[rev-vdW-DF2] one Ni atom replacing one Si atom 2.7 Å under the Si-terminated (011) face of IrSi, axes b < a < c: vertical position of Ni above the clean surface's outermost atoms = -2.64 Å, shift of Ni from its lattice site = 0.04 Å, Ni–Ir nearest-neighbour distance = 2.43 Å, Ni–Si nearest-neighbour distance = 2.68 Å, q_Bader(Ni) = 0.21 e, largest host-lattice atomic displacement u_max = 0.15 Å
[rev-vdW-DF2] Si-terminated NbSi2(10-12) with one Nb atom 4.1 Å below the surface replaced by Ni: vertical position of Ni above the clean surface's outermost atoms = -4.25 Å, shift of Ni from its lattice site = 0.19 Å, Ni–Si nearest-neighbour distance = 2.54 Å, q_Bader(Ni) = -0.16 e, largest host-lattice atomic displacement u_max = 0.14 Å
[rev-vdW-DF2] Ni substituted for one Mo atom 2.3 Å beneath the Mo/Si-terminated tetragonal MoSi2(110) surface: vertical position of Ni above the clean surface's outermost atoms = -2.36 Å, shift of Ni from its lattice site = 0.06 Å, Ni–Si nearest-neighbour distance = 2.52 Å, q_Bader(Ni) = -0.17 e, largest host-lattice atomic displacement u_max = 0.06 Å
[rev-vdW-DF2] Ni in place of one Cu atom 4.1 Å below the Cu(111) surface: vertical position of Ni above the clean surface's outermost atoms = -4.15 Å, shift of Ni from its lattice site = 0.00 Å, Ni–Cu nearest-neighbour distance = 2.54 Å, q_Bader(Ni) = -0.08 e, largest host-lattice atomic displacement u_max = 0.02 Å
[rev-vdW-DF2] substitutional Ni at the Co site 0.1 Å below the Co/Si-terminated CoSi(100) surface: vertical position of Ni above the clean surface's outermost atoms = -0.06 Å, shift of Ni from its lattice site = 0.02 Å, Ni–Si nearest-neighbour distance = 2.29 Å, Ni–Co nearest-neighbour distance = 2.60 Å, q_Bader(Ni) = -0.43 e, largest host-lattice atomic displacement u_max = 0.04 Å
[rev-vdW-DF2] substitutional Ni at the Al site 4.9 Å below the Al/Sc-terminated Al3Sc(111) surface: vertical position of Ni above the clean surface's outermost atoms = -4.93 Å, shift of Ni from its lattice site = 0.06 Å, Ni–Al nearest-neighbour distance = 2.75 Å, Ni–Sc nearest-neighbour distance = 2.89 Å, q_Bader(Ni) = -1.08 e, largest host-lattice atomic displacement u_max = 0.15 Å
[rev-vdW-DF2] Ni in place of one Si atom 4.2 Å below the Ru/Si-terminated CsCl-type RuSi(110) surface: vertical position of Ni above the clean surface's outermost atoms = -4.25 Å, shift of Ni from its lattice site = 0.04 Å, Ni–Ru nearest-neighbour distance = 2.53 Å, Ni–Si nearest-neighbour distance = 2.86 Å, q_Bader(Ni) = 0.09 e, largest host-lattice atomic displacement u_max = 0.06 Å